According to r²SCAN, from the optical spectrum, Bi$_2$RhCa [Cmcm, no. 63] has an intraband plasma energy ħω_p of 3.55 eV.
According to r²SCAN+rVV10, from the optical spectrum, LiSr3Al [Cmcm] has an intraband plasma energy ħω_p of 2.40 eV.
According to r²SCAN+rVV10, from the optical spectrum, Ni$_2$Ti$_{13}$ [P$\bar{1}$, no. 2] has an intraband plasma energy ħω_p of 1.79 eV.
At the r²SCAN, from the optical spectrum level, AlNiCa$_2$O$_5$ [Ima2, no. 46] shows an intraband plasma energy ħω_p of 1.70 eV.
At the r²SCAN, from the optical spectrum level, Ir$_5$NiMg$_2$B$_2$ [P4/mbm, no. 127] shows an intraband plasma energy ħω_p of 4.18 eV.
According to r²SCAN, from the optical spectrum, Al$_6$Zn$_3$La$_2$ [P$\bar{6}$2m, no. 189] has an intraband plasma energy ħω_p of 3.43 eV.
According to r²SCAN, from the optical spectrum, Nd$_2$KS$_3$ [P6$_3$/mmc, no. 194] has an intraband plasma energy ħω_p of 3.00 eV.
According to r²SCAN, from the optical spectrum, NdPrSb$_2$ [R$\bar{3}$m, no. 166] has an intraband plasma energy ħω_p of 2.31 eV.
At the r²SCAN+rVV10, from the optical spectrum level, Au$_2$TeS$_2$ [C2/m, no. 12] shows an intraband plasma energy ħω_p of 4.80 eV.
According to r²SCAN, from the optical spectrum, NdPrSb$_4$ [C2/m, no. 12] (wavelength: 633, thickness: 10) has an intraband plasma energy ħω_p of 3.93 eV.
According to r²SCAN, from the optical spectrum, SnTaTi$_2$ [Cmcm, no. 63] has an intraband plasma energy ħω_p of 3.05 eV.
At the r²SCAN+rVV10, from the optical spectrum level, Sn$_2$CdAs$_2$ [I4$_1$/amd, no. 141] shows an intraband plasma energy ħω_p of 1.77 eV.